Calculated properties

Q: What does TASK give for V_O–S complex near the a-HfO2/a-InGa3Zn2O8 interface (z = 0.7 Å into amorphous InGa3Zn2O8, with z = 0 at interface 1) (remark: one site in one model; a metastable level in HSE06; includes a wider rearrangement of the stack; the same calculation in HSE06 missed its lab check)?
A: The trap energy ET − EV for the +5/+4 transition, with respect to the a-InGa3Zn2O8 valence band is 1.56 eV.

Task: estimate the TASK result for interstitial Cu atom in the vicinity of the a-Al2O3/a-InGa3Zn2O8 interface (depth of 1.0 Å in amorphous InGa3Zn2O8 from interface 2, 4 O neighbor(s) in charge state +3, 2 O neighbor(s) in charge state +1) (remark: one site in one model; the glass itself may hold the carrier; includes a wider rearrangement of the stack; the defect moves or rebonds away from this site; not converged with the cell's size).
Answer: trap energy ET − EV for the +3/+2 transition, with respect to the a-InGa3Zn2O8 valence band 0.27 eV